Calculated properties

Calculations on N-site Sb (SbN) in β-Si3N4 in P6_3/m, hexagonal (q = +1, S = 1/2, 3-fold coordinated N site with a mean Si–N distance of 1.74 Å, approximate Cs symmetry) with HSE06 (remark: this charge is never the stable one) yield a total spin-up minus spin-down population of the N atoms of 0.42 electrons, a total spin-up minus spin-down population of the Sb atoms of 0.36 electrons and a total spin-up minus spin-down population of the Si atoms of 0.21 electrons.